crystal & case & method & remark & result \\
\hline
nitrogen substituting for oxygen near the interface of amorphous HfO$_{2}$ on amorphous InGaZn$_{4}$O$_{7}$ & 1.7 Å deep in the a-HfO$_{2}$ layer measured from interface 2, bonded to 3 Hf & TASK & one site in one model; a metastable level in HSE06; the same calculation in HSE06 missed its lab check & E(+1/0) − E$_{V}$, with E$_{V}$ of amorphous InGaZn$_{4}$O$_{7}$ 1.56 eV \\
Ga interstitial near the amorphous Al$_{2}$O$_{3}$/amorphous InGaZn$_{4}$O$_{7}$ interface & 4.6 Å from interface 2 in a-Al$_{2}$O$_{3}$, bonded to 4 O for q = +3 and to 1 O for q = +1 & DFT (r2SCAN) & one site in one model; one charge is only metastable; includes a wider rearrangement of the stack; the defect moves or rebonds away from this site; not converged with the cell's size; its depth differs with its charge; the same calculation in HSE06 missed its lab check & E(+3/+2) − E$_{V}$, with E$_{V}$ of amorphous InGaZn$_{4}$O$_{7}$ 4.19 eV; E(+3/+1) − E$_{V}$, with E$_{V}$ of amorphous InGaZn$_{4}$O$_{7}$ 2.89 eV \\